Computed values

Task: estimate the result of a mean-field microkinetic model on RPBE//rev-vdW-DF2 (worse than guessing on published processes) for thermal ALD of Ir on Ir(111) from Ir(cod)Cp, then O2, then H2 (doses: 10 Pa for 2 s then 100 Pa for 10 s then 100 Pa for 10 s, with 5 s purges, cod: 1,5-cyclooctadiene) (remark: this model missed its lab check; the model has no sink for the precursor's carbon, so any that stays limits growth; etching; that may be false, as this functional puts deposition too far uphill; etching may be this functional's error).
Answer: net Ir growth per cycle (100 °C) -40 atoms/nm², net Ir growth per cycle (200 °C) -1300 atoms/nm², net Ir growth per cycle (300 °C) -12000 atoms/nm² and net Ir growth per cycle (400 °C) -49000 atoms/nm²